* AgInSbSe4 (space group Imma, orthorhombic): HSE06 calculated E_g (with SOC) 0.00 eV